Fe<sub>3</sub>PtPd<sub>2</sub> [Cmmm], neutral Pd<sub>Fe</sub> (next to 4 Fe, 6 Pd and 2 Pt), 36-atom simulation cell by PBEsol => mean outward relaxation of the nearest neighbours around the defect 0.029 angstrom, maximum change in position of a host atom 0.064 angstrom
Y4AuGaO [P21/m], neutral Au-on-Ga antisite, 28-atom cell by r2SCAN => mean outward relaxation of the nearest neighbours around the defect -0.036 angstrom, maximum change in position of a host atom 0.083 angstrom
HfFe<sub>2</sub>Al [P4/mmm], neutral Hf<sub>Al</sub>, 32-atom simulation cell by r2SCAN => mean outward relaxation of the nearest neighbours around the defect 0.040 angstrom, maximum change in position of a host atom 0.053 angstrom
YScIn<sub>2</sub>N<sub>4</sub> [Cmmm], neutral Sc<sub>Y</sub>, 32-atom simulation cell by r2SCAN => mean outward relaxation of the nearest neighbours around the defect -0.076 angstrom, maximum change in position of a host atom 0.076 angstrom